DFT results

r2SCAN run on filled skutterudite EuFe4P12 finished: rms displacement along one axis at 0 K (Eu) = 0.034 Å, rms displacement along one axis at 0 K (Fe) = 0.034 Å, rms displacement along one axis at 0 K (P) = 0.043 Å
r2SCAN run on lutetium copper oxide LuCuO2 (space group R-3m) finished: rms displacement along one axis at 0 K (Lu) = 0.032 Å, rms displacement along one axis at 0 K (Cu) = 0.051 Å, rms displacement along one axis at 0 K (O) = 0.053 Å
r2SCAN run on AgCu4(AsO4)3 (space group C2/c) finished: rms displacement along one axis at 0 K (Ag) = 0.049 Å, rms displacement along one axis at 0 K (Cu) = 0.044 Å, rms displacement along one axis at 0 K (As) = 0.036 Å, rms displacement along one axis at 0 K (O) = 0.060 Å
r2SCAN run on barium hydride (space group Pnma) finished: rms displacement along one axis at 0 K (Ba) = 0.041 Å, rms displacement along one axis at 0 K (H) = 0.159 Å
r2SCAN+rVV10 run on Ga2TeSe4 (space group I4/m) finished: rms displacement along one axis at 0 K (Ga) = 0.045 Å, rms displacement along one axis at 0 K (Te) = 0.041 Å, rms displacement along one axis at 0 K (Se) = 0.044 Å
r2SCAN+U run on scandium vanadium oxide ScVO3 (space group R-3) finished: rms displacement along one axis at 0 K (Sc) = 0.040 Å, rms displacement along one axis at 0 K (V) = 0.037 Å, rms displacement along one axis at 0 K (O) = 0.054 Å
r2SCAN run on Zr2TiAl intermetallic (space group Fm-3m) finished: rms displacement along one axis at 0 K (Zr) = 0.039 Å, rms displacement along one axis at 0 K (Ti) = 0.050 Å, rms displacement along one axis at 0 K (Al) = 0.055 Å
r2SCAN run on zinc selenite (space group P2_1/c) finished: rms displacement along one axis at 0 K (Zn) = 0.045 Å, rms displacement along one axis at 0 K (Se) = 0.040 Å, rms displacement along one axis at 0 K (O) = 0.063 Å